Simulation summary

clean CoSi₂(111) with the surface stacking sequence Si/Co/Si, surface Co atom (bonded to 7 Si, and to Si of the adsorbate; 0.5 Å below the adsorbate-free surface's top heavy atom) beside reacted SiH4 (split into SiH3 (on Co) and H (on Co and Si)), surface concentration Γ = 0.91 nm⁻²
functional: r2SCAN ΔSCF on r2SCAN+rVV10 geometries
remark: its lab check passed, but had no case like this; other products may be lower
EB(Co 2p3/2) − EB(substrate Co 2p3/2): 0.00 eV
initial-state Co 2p3/2 chemical shift referenced to the substrate signal: 0.10 eV
Co 2p3/2 core-level shift from the substrate line (final-state part only): -0.10 eV

bare Co(0001), surface Co atom (bonded to 9 Co, and to O of the adsorbate; 0.1 Å above the adsorbate-free surface's top heavy atom; one of 6 alike) beside reacted O2 (split into 2 × O (on Co)), coverage 1.19 per nm²
functional: RPBE ΔSCF on r2SCAN+rVV10 geometries
remark: other products may be lower; about the mean of a spin-split line
EB(Co 2p3/2) − EB(substrate Co 2p3/2): 0.03 eV